Computed values

Compound; Symmetry; Case; Functional; Remark; Result
unsupported 10-cation-layer HfO2 (101) slab cleaved from the tetragonal P42/nmc phase; -; orientation given in the axes of a 3.6 × 3.6 × 5.2 Å cell, both faces clean; r²SCAN on r²SCAN+rVV10 geometries; not checked against measurements; "surface energy (mean of both faces) 1.31 J/m²; energy relative to the bulk monoclinic (P21/c) phase 330.9 meV per cation; energy of the crystal that it was cut from relative to the bulk monoclinic (P21/c) phase 147.5 meV per cation; magnitude of the difference between its faces' vacuum levels 0.00 eV"
freestanding (010)-oriented ZrO2 thin film 6 cation layers thick, cut from the ferroelectric orthorhombic Pca2_1 phase; -; top and bottom surfaces each losing 2 O per 27 Å² cell and gaining 2 F per O lost, polar direction c; PBEsol on r²SCAN+rVV10 geometries; "not checked against measurements; it may have no barrier to the lower form; only metastable"; "surface energy (mean of both faces, relative to the crystal and free HF and H2O at 0 K) -0.94 J/m²; energy relative to the bulk monoclinic (P21/c) phase and free HF and H2O at 0 K -209.8 meV per cation; energy change from the bare film (per O replaced by 2 F, taking up HF and giving off H2O, negative if favorable) -2.216 eV; magnitude of the difference between its faces' vacuum levels 1.68 eV"
isolated slab with 4 metal-atom layers built from bulk P21/c Hf0.5Zr0.5O2 in the (011) orientation; -; Hf and Zr ordered on alternating planes, unpassivated; LDA on r²SCAN+rVV10 geometries; not checked against measurements; "surface energy (mean of both faces) 1.69 J/m²; energy relative to the bulk monoclinic (P21/c) phase 989.2 meV per cation; magnitude of the difference between its faces' vacuum levels 0.00 eV"
dinickel silicide; Pnma; (102) facet, outer planes as cut: Ni2/Ni2/Ni/Ni at depths of 0.0/0.3/0.8/1.2 Å, axes: 5.0 × 3.7 × 7.0 Å; r²SCAN+rVV10//rev-vdW-DF2; not checked against measurements; surface energy (at mid-range chemical potentials) 2.91 J/m²
isolated slab of 12 cation layers cleaved from bulk α-Al2O3 (corundum, R-3c) along the (10-10) plane; -; indices for (a, b, c) = (4.8, 4.8, 13.0) Å, 2 H2O(ads) per 62 Å² on each side; r²SCAN+rVV10; this method missed its lab check; "surface energy (mean of both faces, relative to the crystal and free H2O at 0 K) 1.45 J/m²; energy change from the bare film (per H2O taken up, negative if favorable) -2.318 eV"
unsupported 10-cation-layer slab model of the rutile (P42/mnm) TiO2 (100) surface; -; before adsorption; r²SCAN+rVV10; not checked against measurements; "surface energy (mean of both faces) 1.17 J/m²; magnitude of the difference between its faces' vacuum levels 0.03 eV"